First-principles data

monoclinic ZrSn3Se8 (P2/m)
functional: rVV10
remark: doubtful: it relaxed to a cell whose proportions differ from the given one's by over 8%
ΔE_f: -0.5 eV/atom